1. OH adsorbate on an AlN(10-10) slab whose top Al each carry one F and whose top N each carry one H, coverage 1.08 per nm², intact: r2SCAN+rVV10 (remark: a bond of the surface opens) q_ads (Bader, net) -0.87 e, vacuum-level change caused by the adsorbate -1.00 eV, absolute net spin population of the adsorbate from Hirshfeld analysis 0.00 μ_B
2. reconstructed OH-terminated amorphous SiO2 surface with 2.8 HF/nm² added, recoil ejection of SiF2 from the surface, kick along the outward normal to the group SiF2 as a whole, which has 2 Si-O bonds to the surface and whose Si lies 3.09 Å below the highest atom, 1.45 nm² cell at 0 K, one trajectory after a recoil of 20.83 eV, the departing fragment being the kicked atoms with any ligands that hung on them, less any that have broken away: r2SCAN molecular dynamics (remark: a learned potential made the glass) surface-ward force on the departing fragment at 105.17 fs -0.80 eV/Å
3. orthorhombic antimony trisulfide, F at an interstitial site (F_i): r2SCAN+rVV10 with HSE06 band edges (remark: a lower state may be missing; the guest may have taken a host atom's site) (+/3+) transition level above the valence band 0.51 eV, (+/3+) transition level below the conduction band 1.32 eV
4. hafnium nitride (#225), Cd-for-Hf substitution (CdHf), rich limits set by the pure elements or spontaneous vacancies, ignoring other compounds: optB86b-vdW on r2SCAN geometries (remark: not checked against measurements) Cd impurity formation energy in the Hf-rich limit, referenced to bulk Cd 4.28 eV, Cd impurity formation energy in the N-rich limit, referenced to bulk Cd 2.62 eV